First-principles data

orthorhombic Mo-Ag compound MoAg [#65], -2.4% (010) biaxial strain / LAK / density of states within about 0.2 eV of the Fermi energy 0.734 states/eV per atom / ⟨vF⟩ 5.578 10⁵ m/s
cubic magnesium zinc sulfide (Mg3ZnS4) [#221] / DFT (r2SCAN) / lowest optical-branch frequency at the BZ center (negative for an imaginary mode) 28.91 cm-1
hexagonal iron niobium selenide (FeNbSe4) [#187] / rev-vdW-DF2 / magnetic moment 0.25 μB/atom
monoclinic iron nickel oxide (FeNiO2) [#12], [010] axis strained uniaxially by +0.5% / DFT (PBEsol) / maximum first-shell O–neighbour separation r_max 2.115 Å / avg. transverse strain εT -0.163 %
hexagonal titanium molybdenum aluminum carbide (Ti2MoAlC2) [#186], -2% (11-20) biaxial strain / DFT (r2SCAN) / average volume per atom 12.0 Å3/atom
chalcopyrite MgSiP2 [I-42d], +1.6% uniaxial strain along [001] / DFT (PBEsol) / hole effective mass (harmonic mean over directions) 0.338 m_0 / strain energy 0.510 meV atom⁻¹ / stress along the uniaxial loading direction (positive for tension) 0.524 GPa
monoclinic magnesium tin oxide (Mg5SnO6) [#8] / SevenNet-0 (machine-learned potential) (remark: without LO-TO splitting) / top zone-centre optical mode 611 cm-1
orthorhombic Cd2SSe [#31] / DFT (r2SCAN) (remark: doubtful) / static dielectric constant 9.4
TlTaO4 [Cmc21] / DFT (PBE) (remark: doubtful) / hole effective mass (harmonic mean over directions) 3.685 m_0
Ti2C [Fd-3m], -0.8% biaxial strain in the (110) plane / GFN1-xTB (tight binding) / strain energy 1.304 meV atom⁻¹ / avg. in-plane stress (+ = tension) -2.560 GPa
trigonal lanthanum lutetium oxide [#164] / MACE-MPA-0 (machine-learned potential) (remark: without LO-TO splitting) / top zone-centre optical mode 522 cm-1
cubic iron aluminum silicide (Fe3AlSi) [#221] / DFT (PBEsol) (remark: doubtful) / density of states within about 0.2 eV of the Fermi energy 0.636 states/eV per atom / spin polarization near the Fermi level 0.39 %
tetragonal lanthanum ruthenium aluminum oxide (La2RuAlO6) [#123] / DFT (PBE) (remark: doubtful) / magnetic moment 0.00 μB/atom
trigonal HfSSe [#156], [1-100] axis strained uniaxially by -0.75% / PBE+D3(BJ) / a 3.637 Å / unit-cell parameter c 5.931 Å / mass per unit volume 7.045 g cm⁻³ / mean distance to the closest neighbouring atom 2.573 Å / shortest center-to-vertex distance in the S coordination polyhedron 2.529 Å / maximum first-shell S–neighbour separation r_max 2.533 Å
orthorhombic barium strontium zirconium oxide (BaSrZr2O6) [#44], at p = 4 GPa / DFT-LDA / theoretical minimum direct band gap 3.557 eV
trigonal magnesium zinc selenide (MgZnSe2) [#156] / GW (G0W0@PBEsol) / theoretical minimum direct band gap 2.821 eV
Ni4Bi3Sb [P-3m1], P-3m1 order with 25% unlike pairs / DFT (PBE) (remark: doubtful: it includes the strain energy of another functional's geometry) / E_f -0.07 eV/atom
Hf2TiSiO8 [I-4m2], +3.6% shear strain between [110] and [001] / DFT (PBEsol) / mean distance to the closest neighbouring atom 1.777 Å / shortest center-to-vertex distance in the Hf coordination polyhedron 2.062 Å / maximum first-shell Hf–neighbour separation r_max 2.353 Å
rhombohedral scandium indium gallium nitride (Sc3In3GaN7) [#160] / PET-OMAD-S (machine-learned potential) / elastic modulus C44 102.6 GPa / VRH Poisson's ratio 0.255 / polycrystalline P-wave velocity 7.123 km/s / polycrystalline transverse sound velocity 4.088 km/s / Debye temperature from elastic wave velocities 598.7 K
hexagonal zinc monosulfide / PBE+D3(BJ) (remark: doubtful: it includes the strain energy of another functional's geometry) / E_f -0.88 eV/atom; vs experiment: ZnS (sphalerite, F-43m): formation enthalpy = -202.9 kJ/mol (298 K)
Li4Cd2SnGeS8 [Pm] / DFT (r2SCAN) / shortest center-to-vertex distance in the Ge coordination polyhedron 2.220 Å / maximum first-shell Ge–neighbour separation r_max 2.232 Å
tetragonal neodymium gadolinium vanadium oxide (NdGdV2O6) [#123] / MACE-MPA-0 (machine-learned potential) / lowest optical-branch frequency at the BZ center (negative for an imaginary mode) -141.7 cm-1
orthorhombic CuAgCr2Ti2S8 [#44], under uniaxial strain of +3% in the [100] direction, other dimensions fixed / hybrid DFT (HSE06) / theoretical electronic band gap 0.65 eV
orthorhombic barium calcium zirconium oxide (Ba2CaZr3O9) [#65] / hybrid DFT (HSE06) / theoretical minimum direct band gap 5.081 eV
NiAl3 [R-3m] / PET-OMat-S (machine-learned potential) / average volume per atom 14.5 Å3/atom
ThNi5 [P6/mmm], +0.75% biaxial strain in the (0001) plane / DFT-LDA / density of states within about 0.2 eV of the Fermi energy 1.209 states/eV per atom / spin polarization near the Fermi level -10.46 % / largest single-site spin moment (m_max) 0.143 Bohr magnetons
Ca3Au8 [Im-3m], at 4.5 GPa / DFT (PBEsol) / density of states within about 0.4 eV of the Fermi energy 0.410 states/eV per atom
orthorhombic HfSnSi2O8 [#47] / DFT (r2SCAN) (remark: doubtful: it includes the strain energy of another functional's geometry) / ΔE vs. Immm order -7.174 meV atom⁻¹
rhombohedral SnGeTe2 [#166], +2.4% (0001) biaxial strain / DFT (PBEsol) / average volume per atom 29.1 Å3/atom
monoclinic Ga6SbPS4 [#12] / PET-MAD-S 1.6 (machine-learned potential) / average volume per atom 18.7 Å3/atom
monoclinic magnesium nickel vanadium oxide (Mg3Ni3VO8) [#12] / PBE+U / largest single-site spin moment (m_max) 1.780 Bohr magnetons
trigonal gallium aluminum antimonide (GaAlSb2) [#156] / DFT (r2SCAN) / average volume per atom 29.2 Å3/atom